{"compound": "CoAl3", "space_group": "P4/mmm", "method": "PBE", "remark": "without LO-TO splitting", "highest phonon wavenumber at q = 0 (without LO–TO splitting) [cm^-1]": 309}